V2NiAu (P4/mmm), neutral Ni vacancy, 32-atom cell by r2SCAN+rVV10 => average DOS within approximately ±0.4 eV of the Fermi level 0.985 states/eV per atom
ZrIrGa5 (P4/mmm), neutral Ir-on-Ga antisite (12-fold site), 28-atom cell by DFT (PBEsol) => average DOS within approximately ±0.4 eV of the Fermi level 0.299 states/eV per atom
MoFeGa (P-62m, #189), vanadium-on-Mo substitution, 1 of 9 replaced by HSE12 (remark: doubtful: this method may have relaxed the cell to another structure than the given one) => average DOS within approximately ±0.4 eV of the Fermi level 0.260 states/eV per atom
Ni5GeSi (P4/mmm), Ga substituting for Ge, 1 in 4 by r2SCAN meta-GGA => average DOS within approximately ±0.4 eV of the Fermi level 0.614 states/eV per atom